DFT (LDA) run on Ba2CaC3N6 in No. 12 finished: E_mix (ref. CaCN2 and BaCN2, both R-3m) = 9.062 meV atom⁻¹